Computed values

harmonic transition-state theory on RPBE//rev-vdW-DF2 run on the reaction Mo(NH2)I4* → Mo(NH2)I3* + I* on Mo/N-terminated β-Mo2N(001) (remark: no saddle, as the path falls straight to the products) finished: log10 kf(200 °C) in s⁻¹ = 13.0, log10 kf(300 °C) in s⁻¹ = 13.1, log10 kf(400 °C) in s⁻¹ = 13.1
harmonic transition-state theory on r²SCAN+rVV10//rev-vdW-DF2 run on the reaction MoO(OH)F2* + H* → MoOF2* + H2O* on Mo(110) (remark: the same calculation in rev-vdW-DF2 missed its lab check on barriers; the saddle is only one stage's, and another may be higher; DFT didn't follow the whole path) finished: log10 of the forward rate constant in s⁻¹ at 200 °C, per site at unit coverages = -5.2, log10 of the forward rate constant in s⁻¹ at 300 °C, per site at unit coverages = -1.8, log10 of the forward rate constant in s⁻¹ at 400 °C, per site at unit coverages = 0.6, lg(k_rev/s⁻¹) at 300 °C, site-normalised, unit coverages = 8.0
harmonic transition-state theory on r²SCAN+rVV10//rev-vdW-DF2 run on the reaction Ru(tmm)(CO)* → Ru(tmm)* + CO* on Ru(10-15), tmm: trimethylenemethane (remark: the same calculation in rev-vdW-DF2 missed its lab check on barriers) finished: log10 kf(200 °C) in s⁻¹ = 10.5, log10 kf(300 °C) in s⁻¹ = 10.9, log10 kf(400 °C) in s⁻¹ = 11.3, lg(k_rev/s⁻¹) at 300 °C, site-normalised, unit coverages = 10.1
harmonic transition-state theory on r²SCAN+rVV10//rev-vdW-DF2 run on reaction CoCl* → Co* + Cl* on Co/Si-terminated CoSi(100) precovered with 15.4 Si per nm², 1.17 nm² cell (remark: the same calculation in rev-vdW-DF2 missed its lab check on clean surfaces' barriers; the surface itself rearranges; the layer rearranges into a higher form than its reference, and a lower one may exist; the slab's lower magnetic state isn't used) finished: log10 kf(200 °C) in s⁻¹ = 12.2, log10 kf(300 °C) in s⁻¹ = 12.3, log10 kf(400 °C) in s⁻¹ = 12.3, lg(k_rev/s⁻¹) at 300 °C, site-normalised, unit coverages = 1.0
harmonic transition-state theory on optB88-vdW//rev-vdW-DF2 run on CH₂C(O)O* dissociation to CHC(O)O* + H* at the (111) surface of iridium (remark: the same calculation in rev-vdW-DF2 missed its lab check on barriers) finished: log10 kf(200 °C) in s⁻¹ = 7.3, log10 kf(300 °C) in s⁻¹ = 8.4, log10 kf(400 °C) in s⁻¹ = 9.2, lg(k_rev/s⁻¹) at 300 °C, site-normalised, unit coverages = 8.0
harmonic transition-state theory on r²SCAN+rVV10//rev-vdW-DF2 run on reaction Ta(N(CH3)2)2(NH3)* → Ta(N(CH3)2)2* + NH3* on N-terminated ε-TaN(10-11) (remark: the same calculation in rev-vdW-DF2 missed its lab check on barriers) finished: log10 kf(200 °C) in s⁻¹ = 5.9, log10 kf(300 °C) in s⁻¹ = 7.4, log10 kf(400 °C) in s⁻¹ = 8.5, lg(k_rev/s⁻¹) at 300 °C, site-normalised, unit coverages = 1.0
harmonic transition-state theory on RPBE//rev-vdW-DF2 run on the reaction HCHO* → HCO* + H* on Al/Co-terminated CoAl(110) finished: log10 kf(200 °C) in s⁻¹ = 13.0, log10 kf(300 °C) in s⁻¹ = 13.1, log10 kf(400 °C) in s⁻¹ = 13.1, lg(k_rev/s⁻¹) at 300 °C, site-normalised, unit coverages = 7.7, reactive sticking coefficient at 300 °C (log10) = 0.0
harmonic transition-state theory on optB88-vdW//rev-vdW-DF2 run on the reaction Rh(CH2CHCH2)3* + H* → Rh(CH2CHCH2)2* + CH3CHCH2* on Rh(111) precovered with 12.7 H per nm², 1.57 nm² cell (remark: the same calculation in rev-vdW-DF2 missed its lab check on clean surfaces' barriers; the path may rise further; only an estimate, as no saddle converged; may be too fast, as any rise to the separated fragments isn't counted) finished: log10 of the forward rate constant in s⁻¹ at 200 °C, per site at unit coverages = 7.3, log10 of the forward rate constant in s⁻¹ at 300 °C, per site at unit coverages = 8.2, log10 of the forward rate constant in s⁻¹ at 400 °C, per site at unit coverages = 8.7